{"compound": "CsNbN₂", "space_group": "Fd3̄m, #227", "method": "r2SCAN", "remark": "has imaginary modes", "frequency of the most unstable phonon mode [cm^-1]": -103, "largest phonon frequency in the Brillouin zone [cm^-1]": 1078}
{"compound": "Zn3MoN4", "space_group": "Pmn21", "method": "r2SCAN", "remark": "signs depend on the cell's orientation", "piezoelectric stress coefficient e15 [C m⁻²]": 0.12, "piezoelectric stress coefficient e24 [C m⁻²]": 0.29, "piezoelectric stress coefficient e31 [C m⁻²]": 0.34, "piezoelectric stress coefficient e32 [C m⁻²]": 0.24, "piezoelectric stress coefficient e33 [C m⁻²]": -0.65}
{"compound": "Co₃O₃(PO₄)", "space_group": "R3m, #160", "method": "HSE06", "clamped-ion dielectric permittivity ε(∞)": 5.09, "optical index n": 2.26, "birefringence": 0.227, "below-bandgap Fresnel reflectance": 0.149, "electronic contribution to the polarizability [Å³ per formula unit]": 16.9}
{"compound": "Y2MnF8", "space_group": "C2/m", "system": "at 300 K", "method": "r²SCAN+U", "grain-interior phonon thermal conductivity parallel to a at 100 nm grain size [W/mK]": 1.9, "grain-interior phonon thermal conductivity parallel to b at 100 nm grain size [W/mK]": 3.4, "κL ∥ c (within one 100 nm grain) [W/mK]": 2.2}
{"compound": "disilicon dinitride oxide", "space_group": "Cmc2₁, #36", "method": "r2SCAN", "compliance coefficient S11 (0 K) [1/TPa]": 3.38, "compliance coefficient S22 (0 K) [1/TPa]": 4.32, "compliance coefficient S33 (0 K) [1/TPa]": 3.05, "compliance coefficient S12 (0 K) [1/TPa]": -1.08, "compliance coefficient S13 (0 K) [1/TPa]": -0.44, "compliance coefficient S23 (0 K) [1/TPa]": -0.28}
{"compound": "ZnSnSbAs", "space_group": "R3m, #160", "method": "r²SCAN+rVV10", "average phonon frequency [cm^-1]": 137, "TD derived from the average phonon frequency [K]": 263, "maximum phonon gap [cm^-1]": 0, "vibrational zero-point energy [meV per atom]": 25.5, "cv at 298 K [kJ/(kg K)]": 0.251}
{"compound": "CrB-type calcium monosilicide", "method": "r2SCAN", "average linear thermal expansion coefficient at 100 K [ppm/K]": 7.3, "average linear thermal expansion coefficient at 200 K [ppm/K]": 11.6, "average linear thermal expansion coefficient at 300 K [ppm/K]": 12.9, "average linear thermal expansion coefficient at 400 K [ppm/K]": 13.4, "average linear thermal expansion coefficient at 500 K [ppm/K]": 13.7, "average linear thermal expansion coefficient at 700 K [ppm/K]": 13.9}
{"compound": "CaTaO2N", "space_group": "Pmc21", "method": "r2SCAN", "maximum Pockels coefficient r_max [pm/V]": 54.3, "largest EO figure of merit n³r [pm/V]": 1054, "maximum n³r/ε with ε along the applied field [pm/V]": 11.9}